Compound  Space group  Method  Result
Sr₂ZnSbAs  Cmc2₁  r²SCAN+rVV10 shifted to the HSE06 gap  refractive index at long wavelengths 2.99; electronic permittivity 8.96; refractive index at 589 nm 3.86; birefringence at long wavelengths 0.236; birefringence at 589 nm 0.522; onset of direct absorption at 1 per μm 1.83 eV
La₃Ag₁₁  Immm  r2SCAN  interband ε2 (0.5 eV) 104; interband ε2 (0.75 eV) 51; interband ε2 (1 eV) 35; interband ε2 (1.25 eV) 27; interband ε2 (1.5 eV) 22; interband ε2 (2 eV) 12
Sr₅Ca₃Mn₅Ti₃O₂₄  P1  r²SCAN+U  net magnetic moment 0.07 μB/atom
Pd₈AuGa₂  C2/m  r2SCAN  absorption of a small sphere in water (400 to 700 nm) 20 μm²/μm³; absorption of a small sphere in water (700 to 1350 nm) 4.4 μm²/μm³